crystal & symmetry & functional & result \\
\hline
Lu$_{2}$O$_{3}$ (lutetium oxide) & R$\bar{3}$c, #167 & r²SCAN & magnitude of C$_{Q}$(O) 0.504 MHz; highest nuclear quadrupole resonance frequency of oxygen 0.151 MHz \\
La2Zn4In3Al & P-4m2 & r²SCAN & crystallographic density D$_{x}$ 6.84 g/cm³ \\